Simulation summary

formula, case, method, remark, "base-10 logarithm of the equilibrium fractional coverage of the intact adsorbate at 250 °C, without reactions"
amorphous SiO2 with 4.1 OH per nm², "tricarbonyl(2,3-dimethylbutadiene)ruthenium adsorbed on a full inhibitor layer of acetic acid (bound by AcOH + OH* → C2H3O2* + H2O; 3.4 per nm²), less one molecule per cell,, 1.45 nm² cell, gas at 10 Pa", transition-state theory on r2SCAN+rVV10, not checked against measurements; one patch of a glass that a learned potential made; the slab has a lower form; with estimated vibrations, -8.3
amorphous Si3N4 with 4.3 NH2 and 4.3 NH per nm², "Si3H8 adsorbed, 1.16 nm² cell, gas at 10 Pa", transition-state theory on rev-vdW-DF2//r2SCAN+rVV10, not checked against measurements; one patch of a glass that a learned potential made; the slab has a lower form, -8.7
bare Ru(0001) slab, "(benzene)(1,3-cyclohexadiene)ruthenium adsorbed on a full inhibitor layer of bis(dimethylamino)dimethylsilane (bound by SiMe2(NMe2)2 → SiC6H17N2* + ½ H2; 1.9 per nm²), less one molecule per cell,, 1.57 nm² cell, gas at 10 Pa", transition-state theory on rev-vdW-DF2//r2SCAN+rVV10, not checked against measurements; with estimated vibrations, 0.0
bare W(110) slab, "bis(ethylbenzene)molybdenum adsorbed on a full inhibitor layer of butanal (bound by butanal → C4H7O* + ½ H2; 4.0 per nm²), 1.48 nm² cell, gas at 10 Pa", transition-state theory on r2SCAN+rVV10, not checked against measurements; with estimated vibrations, -7.6
a-HfO2 with an OH site density of 6.7 sites/nm², "tricarbonyl(trimethylenemethane)ruthenium adsorbed on a full inhibitor layer of ethanol (bound by EtOH + OH* → C2H5O* + H2O; 5.9 per nm²), less one molecule per cell,, 1.19 nm² cell, gas at 10 Pa", transition-state theory on ωB97M-V//r2SCAN+rVV10, not checked against measurements; one patch of a glass that a learned potential made; with estimated vibrations, -7.2